Calculated properties

[DFT (r2SCAN)] ordered CaSnAs0.5P0.5, (110) film, thickness of about 12 Å, with substitution of the outermost Ca by Ba: density of states within about 0.2 eV of the Fermi energy = 0.251 states/eV per atom
[DFT (r2SCAN)] Ag3Zn4Al4 (P-1), (100) surface, 4.7 Å film: vacuum work function = 4.33 eV
[mBEEF] tetragonal Zn2PAt (110) surface (I-42d), 4.2 Å thick film (remark: doubtful: it includes the strain energy of another functional's geometry): specific surface energy = 0.31 J m-2
[DFT (r2SCAN)] orthorhombic MnAl6 (Cmcm), aluminum-site silicon (site 2 of 3), x_Si = 8.33%: density of states within about 0.4 eV of the Fermi energy = 0.323 states/eV per atom
[r2SCAN+D4] tetragonal CsMg2Zn2As3 (P-4m2), cesium-site barium, 1 in every 4 substituted: theoretical largest energy gap near the Fermi level = 1.191 eV, theoretical energy of the lowest unoccupied state relative to the highest occupied state = 0.000 eV
[rVV10] Ag2CuAlSn (Fmm2) (remark: doubtful: the cell and its end members may not have kept one structure): enthalpy of mixing ΔH_mix from the I4/mmm end members Ag2CuSn2 and Ag2CuAl2 = 58.58 meV/atom
[DFT (LDA)] orthorhombic HfTa2Rh3Zn6 (Cmm2) (remark: doubtful: it includes the strain energy of another functional's geometry): enthalpy of mixing ΔH_mix from the P4mm end members TaRhZn2 and HfRhZn2 = 5.177 meV/atom
[TM] monoclinic RbTaSBr4 (C2), neutral bromine vacancy (2-fold site), supercell size: 28 atoms: net spin magnetization integrated over the cell = 0.973 μ_B, largest local magnetic moment (spin contribution) = 0.457 μ_B
[BEEF-vdW] monoclinic V9Ir (C2/m) (remark: doubtful: it includes the strain energy of another functional's geometry): ΔHf = -0.21 eV atom⁻¹
[PET-OMat-S (machine-learned potential)] monoclinic ordered NiSi0.5Ge0.5 (P2_1): enthalpy of mixing ΔH_mix from the P213 end members NiSi and NiGe = 22.91 meV/atom
[DFT (PBEsol)] orthorhombic HfO2 (100) surface (Pmn2_1), 8.5 Å thick film: EA = 2.21 eV [expt.: HfO2 (phase not stated): electron affinity 2.5 eV]
[MACE-MPA-0 (machine-learned potential)] trigonal ScPd2AgGa2 (P-3m1) (remark: without LO-TO splitting): highest optical phonon frequency at Γ = 209 cm⁻¹
[DFT (PBEsol)] trigonal LaYCu2O4 (P-3m1) (remark: without LO-TO splitting): highest optical phonon frequency at Γ = 717 cm⁻¹
[DFT (r2SCAN)] hexagonal FePt2 (10-10) surface (P-62m), 6.4 Å thick film: net spin moment = 1.39 μB per atom
[DFT (r2SCAN)] trigonal ordered Mg0.5Cd0.5S (P3m1): a = 4.093 angstrom, length of lattice vector c = 13.24 angstrom
[MS-PBEl] tetragonal Mg5La2Y (110) surface (I4/mmm), 12.9 Å thick film (remark: doubtful: it includes the strain energy of another functional's geometry): specific surface energy = 0.83 J m-2